cubic SrTiO₃ (110)/CaFe2O4-type SrY₂O₄ (001) interface
functional: r²SCAN+rVV10 with HSE06 band edges
hole barrier from SrTiO₃ into SrY₂O₄: 0.160 eV
electron barrier from SrY₂O₄ into SrTiO₃: -1.81 eV

tetragonal AlInP₂ (100) [zincblende (110)]/monoclinic V₂Se₉ (110) interface
functional: r²SCAN+rVV10 with HSE06 band edges
hole barrier from AlInP₂ into V₂Se₉: 0.169 eV
electron barrier from V₂Se₉ into AlInP₂: 0.823 eV

cubic LiI (100)/tetragonal Ba₂SnO₄ (001) interface
functional: r²SCAN+rVV10 with HSE06 band edges
hole barrier from LiI into Ba₂SnO₄: 2.29 eV
electron barrier from Ba₂SnO₄ into LiI: 2.84 eV

orthorhombic Rb₂P₃ (111)/cubic BaSnO₃ (100) interface
functional: r²SCAN+rVV10 with HSE06 band edges
hole barrier from Rb₂P₃ into BaSnO₃: 2.48 eV
electron barrier from BaSnO₃ into Rb₂P₃: 1.25 eV

cubic SrZrO₃ (110)/cubic ZnSe (110) interface
functional: r²SCAN+rVV10 with HSE06 band edges
hole barrier from SrZrO₃ into ZnSe: -2.04 eV
electron barrier from ZnSe into SrZrO₃: 0.471 eV

Fm-3m Li2O(111) on F-43m BAs(111)A, fit 2
functional: r²SCAN+rVV10 with HSE06 band edges
hole barrier from Li₂O into BAs: -4.84 eV
electron barrier from BAs into Li₂O: 0.0769 eV

cubic SiGe (110)/cubic SrTiO₃ (110) interface, fit 2
functional: r²SCAN+rVV10 with HSE06 band edges
hole barrier from SiGe into SrTiO₃: 3.26 eV
electron barrier from SrTiO₃ into SiGe: 0.936 eV

P2/c YTaO4(001) on R-3m CdCN2(01-12)
functional: r²SCAN+rVV10 with HSE06 band edges
hole barrier from YTaO₄ into CdCN₂: -2.62 eV
electron barrier from CdCN₂ into YTaO₄: -0.587 eV

R-3m RbNdSe2(10-11) on F-43m GaAs(110)
functional: r²SCAN+rVV10 with HSE06 band edges
remark: 4f levels left out
hole barrier from RbNdSe₂ into GaAs: -0.679 eV
electron barrier from GaAs into RbNdSe₂: 0.523 eV

I41/a NbO2(100) on P63/mmc AgCoO2(10-12)
functional: r²SCAN+rVV10 with HSE06 band edges
hole barrier from NbO₂ into AgCoO₂: 0.550 eV
electron barrier from AgCoO₂ into NbO₂: -0.728 eV

tetragonal BaTiO₃ (110)/cubic Ge (110) interface, fit 3
functional: r²SCAN+rVV10 with HSE06 band edges
hole barrier from BaTiO₃ into Ge: -3.67 eV
electron barrier from Ge into BaTiO₃: -1.06 eV
lab value: the interface of Ge with BaTiO3: conduction band offset 0.1 eV (in size, approximate; epitaxial a-axis film on Ge with half-monolayer Sr template)

R-3c IrF3(0001) on R-3c Ga2O3(0001), fit 2
functional: r²SCAN+rVV10 with HSE06 band edges
hole barrier from IrF₃ into Ga₂O₃: 2.07 eV
electron barrier from Ga₂O₃ into IrF₃: 0.662 eV

zircon-type YVO₄ (100)/rhombohedral In₅Cl₉ (10-11) interface
functional: r²SCAN+rVV10 with HSE06 band edges
hole barrier from YVO₄ into In₅Cl₉: -1.86 eV
electron barrier from In₅Cl₉ into YVO₄: -1.09 eV

tetragonal PbTiO₃ (100)/tetragonal BaWO₄ (001) interface
functional: r²SCAN+rVV10 with HSE06 band edges
hole barrier from PbTiO₃ into BaWO₄: 2.43 eV
electron barrier from BaWO₄ into PbTiO₃: -0.929 eV

PbFCl-type LaSF (001)/cubic NaCl (100) interface
functional: r²SCAN+rVV10 with HSE06 band edges
hole barrier from LaSF into NaCl: 1.82 eV
electron barrier from NaCl into LaSF: -2.52 eV

SiC (111)B (F-43m)/antifluorite Be₂C (111) interface
functional: r²SCAN+rVV10 with HSE06 band edges
hole barrier from SiC into Be₂C: -2.03 eV
electron barrier from Be₂C into SiC: -1.72 eV

spinel MgIn₂S₄ (100)/cubic BaSe (100) interface
functional: r²SCAN+rVV10 with HSE06 band edges
hole barrier from MgIn₂S₄ into BaSe: -0.741 eV
electron barrier from BaSe into MgIn₂S₄: -0.681 eV

Pm-3m TlBr(110) on P63mc ZnO(11-20)
functional: r²SCAN+rVV10 with HSE06 band edges
hole barrier from TlBr into ZnO: 0.488 eV
electron barrier from ZnO into TlBr: -0.183 eV

orthorhombic AlGaN₂ (100) [wurtzite (11-20)]/tetragonal HfO₂ (100) interface
functional: r²SCAN+rVV10 with HSE06 band edges
hole barrier from AlGaN₂ into HfO₂: 1.62 eV
electron barrier from HfO₂ into AlGaN₂: -0.295 eV

C2/m Sb2AsS2(20-1) on Fdd2 Ba3P4(010)
functional: r²SCAN+rVV10 with HSE06 band edges
hole barrier from Sb₂AsS₂ into Ba₃P₄: 0.0520 eV
electron barrier from Ba₃P₄ into Sb₂AsS₂: -0.412 eV

InSe (0001) (P6₃/mmc)/tetragonal SnF₄ (001) interface
functional: r²SCAN+rVV10 with HSE06 band edges
hole barrier from InSe into SnF₄: 5.61 eV
electron barrier from SnF₄ into InSe: 1.18 eV

F-43m LiZnN(110) on Pn-3m Cu2O(110)
functional: r²SCAN+rVV10 with HSE06 band edges
hole barrier from LiZnN into Cu₂O: 0.134 eV
electron barrier from Cu₂O into LiZnN: 0.0811 eV

tetragonal HgCdTe₂ (112) [zincblende (110)]/hexagonal MoTe₂ (0001) interface
functional: r²SCAN+rVV10 with HSE06 band edges
hole barrier from HgCdTe₂ into MoTe₂: -0.00765 eV
electron barrier from MoTe₂ into HgCdTe₂: -0.784 eV

cubic MgAl₂O₄ (100)/rhombohedral CuGaO₂ (01-12) interface
functional: r²SCAN+rVV10 with HSE06 band edges
hole barrier from MgAl₂O₄ into CuGaO₂: -2.16 eV
electron barrier from CuGaO₂ into MgAl₂O₄: 2.67 eV

cubic PbS (110)/cubic InP (110) interface, fit 2
functional: r²SCAN+rVV10 with HSE06 band edges
hole barrier from PbS into InP: 0.312 eV
electron barrier from InP into PbS: -0.627 eV

tetragonal ZrO₂ (100)/tetragonal HfO₂ (100) interface, fit 3
functional: r²SCAN+rVV10 with HSE06 band edges
hole barrier from ZrO₂ into HfO₂: -0.132 eV
electron barrier from HfO₂ into ZrO₂: -0.745 eV

cubic RbGeI₃ (110)/orthorhombic RbO (001) interface
functional: r²SCAN+rVV10 with HSE06 band edges
hole barrier from RbGeI₃ into RbO: 0.319 eV
electron barrier from RbO into RbGeI₃: -2.82 eV

sodalite-type Ca₄Al₆O₁₃ (100)/tetragonal CaHI (001) interface
functional: r²SCAN+rVV10 with HSE06 band edges
hole barrier from Ca₄Al₆O₁₃ into CaHI: -0.967 eV
electron barrier from CaHI into Ca₄Al₆O₁₃: 0.716 eV

P-4m2 Si3Ge(112) [diamond structure (110)] on Ia-3 La2O3(110)
functional: r²SCAN+rVV10 with HSE06 band edges
hole barrier from Si₃Ge into La₂O₃: 3.14 eV
electron barrier from La₂O₃ into Si₃Ge: -0.943 eV

hexagonal PbI₂ (0001) [4H polytype]/hexagonal GaS (0001) interface
functional: r²SCAN+rVV10 with HSE06 band edges
hole barrier from PbI₂ into GaS: -0.447 eV
electron barrier from GaS into PbI₂: -0.526 eV

cubic BeSe (110)/trigonal La₂O₃ (01-11) interface
functional: r²SCAN+rVV10 with HSE06 band edges
hole barrier from BeSe into La₂O₃: 1.20 eV
electron barrier from La₂O₃ into BeSe: -0.738 eV

Fm-3m NaCl(100) on P-43m Cu3TaSe4(100)
functional: r²SCAN+rVV10 with HSE06 band edges
hole barrier from NaCl into Cu₃TaSe₄: -2.77 eV
electron barrier from Cu₃TaSe₄ into NaCl: 1.52 eV